Simulation summary

When Mg substituting for In (site 1 of 2) in Sc12TiIn3 [P4/mmm] (1 in 6) is calculated with vdW-DF3-opt2, the electronic DOS in a window of about ±0.4 eV centered on the Fermi energy is 1.452 states/eV per atom. When In3Sn5 [Pmmm] is calculated with DFT-HSE06, the electronic DOS in a window of about ±0.4 eV centered on the Fermi energy is 0.468 states/eV per atom. When In substituting for Ti in TiCoSi [P-62m] (1 in 9) is calculated with rMS-RPBEl (remark: doubtful: the average over energy may be far from the value at the Fermi level itself, and can even change the other way), the electronic DOS in a window of about ±0.4 eV centered on the Fermi energy is 0.660 states/eV per atom. When Hf_Ti (site 2 of 2) in trigonal Ti3NiS6 [P-31c] (1 in every 12 substituted) is calculated with DFT-PBEsol, the electronic DOS in a window of about ±0.4 eV centered on the Fermi energy is 0.430 states/eV per atom. When Ag_Pt (10-fold site) in hexagonal CaPt4Ga6 [P-6m2] (1 in every 12 substituted) is calculated with DFT-r2SCAN, the electronic DOS in a window of about ±0.4 eV centered on the Fermi energy is 0.335 states/eV per atom. We ran DFT-r2SCAN on Lu substituting for Ru in hcp Ru [P63/mmc] (1 in 36) and found that its electronic DOS in a window of about ±0.4 eV centered on the Fermi energy is 0.828 states/eV per atom. We ran DFT-r2SCAN on a neutral Ni-on-Ge antisite in Heusler LiNi2Ge [Fm-3m] (32-atom cell) and found that its electronic DOS in a window of about ±0.4 eV centered on the Fermi energy is 0.642 states/eV per atom. When rhombohedral Ba6IrPt2 [R-3] is calculated with DFT-HSE06, the electronic DOS in a window of about ±0.4 eV centered on the Fermi energy is 0.549 states/eV per atom. We ran DFT-HSE06 on Zn_Ga in cubic Rh7Ga [Fm-3m] (1 in every 4 substituted) and found that its electronic DOS in a window of about ±0.4 eV centered on the Fermi energy is 0.653 states/eV per atom. We ran vdW-DF-cx on Ir substituting for Si in TaSi2 [P3112] (1 in 18) and found that its electronic DOS in a window of about ±0.4 eV centered on the Fermi energy is 0.361 states/eV per atom. We ran DFT-r2SCAN on Si_Tl in monoclinic thallium monotelluride [C2/c] (1 in every 16 substituted) (remark: doubtful) and found that its electronic DOS in a window of about ±0.4 eV centered on the Fermi energy is 0.177 states/eV per atom. We ran DFT-PBEsol on Ga_Sb in trigonal ordered Hf2BiSb0.5P0.5 [P-3m1] (1 in every 4 substituted) and found that its electronic DOS in a window of about ±0.4 eV centered on the Fermi energy is 0.414 states/eV per atom. We ran DFT-PBEsol on V_Ag[0] (site 1 of 2) in orthorhombic PdAg3 [Pmmn] (32-atom supercell) and found that its electronic DOS in a window of about ±0.4 eV centered on the Fermi energy is 0.282 states/eV per atom. When V_B[0] in tetragonal BaAg2BSe4 [I-42m] (32-atom supercell) is calculated with DFT-PBEsol, the electronic DOS in a window of about ±0.4 eV centered on the Fermi energy is 0.414 states/eV per atom. We ran DFT-PBEsol on Al_Pt (site 1 of 5) in tetragonal NbPt12Zn3 [P4/mmm] (1 in every 24 substituted) and found that its electronic DOS in a window of about ±0.4 eV centered on the Fermi energy is 0.641 states/eV per atom. When V_O[0] in rhombohedral Ba3SbO6 [R-3] (30-atom supercell) is calculated with DFT-r2SCAN, the electronic DOS in a window of about ±0.4 eV centered on the Fermi energy is 0.578 states/eV per atom. When Mg2Rh5AlB2 [P4/mbm] is calculated with OFR2, the electronic DOS in a window of about ±0.4 eV centered on the Fermi energy is 0.281 states/eV per atom. When a neutral Fe-on-Ni antisite (site 4 of 4) in Fe4CoNi7 [P-1] (24-atom cell) is calculated with DFT-r2SCAN, the electronic DOS in a window of about ±0.4 eV centered on the Fermi energy is 0.719 states/eV per atom, the spin polarization ratio near the Fermi energy is -62.37 %, the total magnetic moment per cell is 38.91 μ_B and the highest spin magnetic moment among all atomic sites is 3.050 μ_B. When MoAlB4 [Immm] is calculated with DFT (LDA), the electronic DOS in a window of about ±0.4 eV centered on the Fermi energy is 0.288 states/eV per atom. We ran r2SCAN+SOC on a neutral Ga-on-Zr antisite (site 1 of 2) in Zr6GaAl [P-6m2] (48-atom cell) and found that its electronic DOS in a window of about ±0.4 eV centered on the Fermi energy is 0.817 states/eV per atom. When Pb_Ag in monoclinic Pd5Ag2 [C2/c] (12.5% Pb-doped) is calculated with r2SCAN+SOC, the electronic DOS in a window of about ±0.4 eV centered on the Fermi energy is 1.129 states/eV per atom. We ran DFT-HSE06 on Cd_Mg in cubic Mg6Si2N [Fm-3m] (1 in every 48 substituted) and found that its electronic DOS in a window of about ±0.4 eV centered on the Fermi energy is 0.305 states/eV per atom. We ran optB88-vdW on tetragonal YCo2Si2 [I4/mmm] and found that its electronic DOS in a window of about ±0.4 eV centered on the Fermi energy is 0.629 states/eV per atom. When Al_Pt (next to 6 Pt and 6 Rh) in monoclinic Rh5Pt7 [C2/m] (1 in every 21 substituted) is calculated with DFT-PBEsol, the electronic DOS in a window of about ±0.4 eV centered on the Fermi energy is 1.432 states/eV per atom.